DFT results

According to r2SCAN meta-GGA, Zn$_{4}$Cu$_{5}$Sr$_{2}$ [Fmmm] has a reflectivity at 450 nm of 58 %, a reflectivity at 550 nm of 72 %, a reflectivity at 633 nm of 75 % and a reflectivity at 650 nm of 74 %.

At the r2SCAN meta-GGA level, Mo$_{8}$W$_{3}$Nb [Cmmm] shows an ε$_{2}$ at 3 eV excluding the intraband (Drude) term of 23 and an ε$_{2}$ at 5 eV excluding the intraband (Drude) term of 24.